Calculated properties

crystal	method	separation between the metal and substrate slabs [Å]
Si-terminated La₂SiO₅ (010)–Ni (111) interface	r2SCAN+rVV10	1.90
La-terminated La₂SiO₅ (010)–Ni (111) interface	r2SCAN+rVV10	1.54
AlPO₄ (101̄2)–Pd (111) interface	r2SCAN+rVV10	2.06
Co(0001) on C-ended W2C(110) (ζ-Fe2N structure)	r2SCAN+rVV10	1.50
Cr(110) on PbWO4(001) (scheelite structure)	r2SCAN+rVV10	1.35
Mg(0001) on Sc2Si2O7(110) (thortveitite structure)	r2SCAN+rVV10	2.17
Ta₂O₅ (100)–CuZn (110) interface	r2SCAN+rVV10	2.07
Os(0001) on Nb2O5(111) (B-type pentoxide structure)	r2SCAN+rVV10	1.93